Computed values

formula; symmetry; theory; result
LaTaSi3; P63/mmc; r²SCAN; worst-axis resistivity scaling figure of merit ρ0 × λ 25.0 ×10⁻¹⁶ Ω m²
LaRhGeO; P4/nmm, tetragonal; r²SCAN; "width of the energy range where the principal components of Re ε differ in sign 0.27 eV; mean interband ε″ (800–2500 nm) 5.9"
Na4MnCl6F; I-4m2; r2SCAN+U+rVV10; D_calc 2.16 g/cm³
NaHAt; P-1; r2SCAN+rVV10; "hole effective mass at 19° from [01−1] 0.56 m_e; mh at 12° to the (100) plane normal 2.2 m_e; hole effective mass at 25° from [011] 2.8 m_e"
CsAg2CuS2; C2/m; r2SCAN+rVV10; "hole effective mass along a* 0.43 m_e; effective hole mass parallel to b 1.0 m_e; c-axis hole effective mass 1.6 m_e"
Cu4In3Sn; Pmm2, orthorhombic; r²SCAN; "plasma frequency ωp 7.79 eV; r.m.s. Fermi speed 11.7 ×10⁵ m/s; ρλ 9.72 ×10⁻¹⁶ Ω m²; minimum unscreened plasma frequency 6.82 eV; largest principal plasma frequency 8.45 eV; figure of merit ρλ along the optimal transport axis 8.41 ×10⁻¹⁶ Ω m²"
CsAg3S2; C2/m, monoclinic; r²SCAN; "me* along b 0.28 m_e; electron effective mass along a direction 3° from [10−1] 0.29 m_e; me* at 20° from the ab-plane normal 0.32 m_e"
Li2InSbS4; P2/m, monoclinic; r2SCAN shifted to the HSE06 gap; "refractive index at 589 nm at 9° to the c axis 3.11; index of refraction for b-polarized light (589 nm) 3.42; refractive index at 589 nm nearly normal to the bc plane 3.73"
β-BiTaO4; -; r²SCAN; "density-of-states mass of conduction electrons 3.7 m_e; effective density of states for electrons at T = 300 K 1.8e+20 cm^-3; energy distance from the lowest conduction band to the next 0.02 eV; effective hole mass 1.5 m_e; hole density-of-states effective mass 2.4 m_e; effective DOS Nv (T = 300 K) 9.6e+19 cm^-3"
MoIr; P4/mmm, tetragonal; r²SCAN; "absorption cross section per unit volume of a small sphere in water from 400 to 700 nm 7.7 μm²/μm³; absorption cross section per unit volume of a small sphere in water from 700 to 1350 nm 3.3 μm²/μm³"
HfPt9Ga2; P4/mmm, tetragonal; r²SCAN; "Ga 4p electron count per atom (filled states) 2.1; EF-referenced center of mass of the occupied Ga 4p partial DOS -4.96 eV"
Na3AmBr6; R3; r2SCAN+rVV10; net magnetization 0.60 Bohr magnetons per atom